{"compound": "antifluorite lithium selenide", "method": "PBEsol+D3(BJ)+SOC", "theoretical bandgap [eV]": 2.7}
{"compound": "tetragonal Sc2V2NiCu", "space_group": "P4/mmm", "system": "with the lattice vectors of Sc2V2NiAg", "method": "PBE", "theoretical bandgap [eV]": 0.0}
{"compound": "orthorhombic BaCoOSe", "space_group": "Cmcm", "method": "PBE", "theoretical bandgap [eV]": 0.0}
{"compound": "tetragonal ordered PbZr0.5Ti0.5O3", "space_group": "P4mm", "method": "PBE", "theoretical bandgap [eV]": 2.4}
{"compound": "2H-copper indium oxide", "space_group": "P63/mmc", "method": "GW (G0W0 from PBE)", "theoretical bandgap [eV]": 1.5}
{"compound": "ZrSnSe4", "system": "2D form", "method": "HSE06", "remark": "doubtful: so small a gap may close between the k-points", "theoretical bandgap [eV]": 0.1}
{"compound": "orthorhombic Pb2SnTiO6", "space_group": "Pmm2", "system": "shear strain of +2.25% between the [100] and [001] directions", "method": "HSE06", "theoretical bandgap [eV]": 3.1}
{"compound": "monoclinic ZrPtS4", "space_group": "P2/m", "system": "+3% [001] uniaxial strain, lateral dimensions fixed", "method": "PBEsol", "theoretical bandgap [eV]": 0.5}